Crystal; Symmetry; System; Method; Remark; Result
TiO2; P42/mnm; cleavage on the (110) plane, rutile-type structure, cut between atomic planes 0.71 Å apart, with O outermost on both sides; r2SCAN; -; "unrelaxed separation energy at an opening displacement of 0.15 Å 0.156 J/m²; unrelaxed separation energy at an opening displacement of 0.3 Å 0.490 J/m²; unrelaxed separation energy at an opening displacement of 0.45 Å 0.878 J/m²; unrelaxed separation energy at an opening displacement of 0.6 Å 1.260 J/m²; unrelaxed separation energy at an opening displacement of 0.8 Å 1.712 J/m²; unrelaxed separation energy at an opening displacement of 1.05 Å 2.163 J/m²"
amorphous SiO2 with 4.1 F per nm²; -; Cl atom (bonded to Si of the surface) of reacted MoOCl4 (split into Cl3MoO (on O) and Cl (on Si)), coverage 0.69 per nm²; PBEsol ΔSCF on r²SCAN+rVV10 geometries; "its lab check passed, but had no case like this; one small patch, and a learned potential made the glass; the surface is metastable, as it has a lower form; other products may be lower"; BE(Cl 2p3/2) relative to E_vac of the surface prior to adsorption (single-line experimental calibration) 205.97 eV